Computed values

Formula; Symmetry; Case; Method; Average DOS within approximately ±0.2 eV of the Fermi level [states/eV per atom]
TaIr5; Cmmm; (010) surface, 17.4 Å film; vdW-DF-cx; 0.823